{"compound": "La2YMgO5Cl", "space_group": "Pcca, no. 54", "method": "a learned potential, on slabs that it relaxed and DFT didn't", "mean surface energy of the equilibrium shape, from slabs that a learned potential relaxed and DFT didn't [J/m²]": 0.56, "share of the equilibrium shape on its main form of face, from slabs that a learned potential relaxed and DFT didn't [%]": 65, "flatness of the equilibrium shape, from slabs that a learned potential relaxed and DFT didn't": 3.75, "elongation of the equilibrium shape, from slabs that a learned potential relaxed and DFT didn't": 1, "sphericity of the equilibrium shape, from slabs that a learned potential relaxed and DFT didn't": 0.69}